Calculated properties

AsSeCl [P6$_3$mc]
functional: LDA (VWN)
directional harmonic mean hole mass ⟨1/m$_h$*⟩⁻¹: 0.774 m0

YNi$_2$GeP [I4mm]
functional: PBEsol
bulk resistivity at room temperature: 15.7 μΩ·cm